{"compound": "indium manganite", "space_group": "R3, no. 146", "system": "at 4 GPa", "method": "SevenNet-l3i5 (machine-learned potential)", "volume [Å³/atom]": 11.7}
{"compound": "TaWC₂", "space_group": "P4/mmm, no. 123", "method": "DFT (PBE)", "elastic constant C13 [GPa]": 125.8, "elastic constant C33 [GPa]": 747.1, "elastic constant C44 [GPa]": 163.2, "Poisson's ratio (Hill average)": 0.253, "longitudinal speed of sound in a polycrystal [km/s]": 6.440, "transverse speed of sound in a polycrystal [km/s]": 3.701}